First-principles data

Crystal & System & Theory & Remark & Ground-state spin multiplicity \\
\hline
gaseous MoBr(CO)⁺ & cation of: bromo(carbonyl)molybdenum & ωB97M-V//ωB97X-D3(BJ) & - & 5 \\
gaseous WCl5(SMe2) & - & ωB97M-V//PBE0-D3(BJ) & - & 2 \\
gaseous Ta(OMe)⁻ & anion of: methoxotantalum & ωB97M-V//ωB97X-D3(BJ) & - & 4 \\
gaseous Ni(C2H5)Cp & - & ωB97M-V//ωB97X-D3(BJ) & - & 1 \\
gaseous TaCl & name: tantalum monochloride & ωB97M-V//ωB97X-D3(BJ) & a ground state's spin is unsure & 3 \\
gaseous CH2 & - & ωB97M-V//PBE0-D3(BJ) & - & 3 \\
gaseous Cu(NEtMe) & - & ωB97M-V//PBE0-D3(BJ) & - & 1 \\
gaseous [V(OEt)4]2 & - & ωB97M-V//PBE0-D3(BJ) & a ground state's spin is unsure & 3 \\